a 5-atom Zn cluster on bare RuO2(110), unreacted with the surface | r²SCAN+rVV10 (remark: this method missed its lab check; the slab's magnetism may be an artefact) | total energy difference, heaped or upright configuration minus flat-lying configuration 0.45 eV